According to r²SCAN, NbCo4Te4 (I4/m) has a volumetric mass density of 7.45 g/cc, an energy relative to the most stable decomposition products of 105 meV atom⁻¹, an energy of cohesion of 3.98 eV atom⁻¹ and a Fermi-level density of states of 0.54 per eV per atom.

According to r²SCAN, Ge5SeS4 (C2/m) has a ΔEf of -0.13 eV atom⁻¹.